{"compound": "ZnS", "space_group": "P63mc", "system": "at 7.5 gigapascals", "method": "HSE06", "calculated smallest direct gap [eV]": 3.801, "measured": "ZnS (zincblende, F-43m) at ambient pressure: band gap = 3.66 eV (300 K, direct)"}
{"compound": "SiCl3", "space_group": "R-3", "method": "rev-vdW-DF2", "calculated energy band gap [eV]": 4.96}
{"compound": "Mg2PtSn", "space_group": "Cmc21", "method": "PBEsol", "density of states N(E) averaged over approximately E_F ± 0.2 eV [states/eV per atom]": 0.350}
{"compound": "Li2BaSiSTeSe2", "space_group": "Cm", "method": "MACE-MPA-0 (machine-learned potential)", "heat of formation [eV per atom]": -1.17}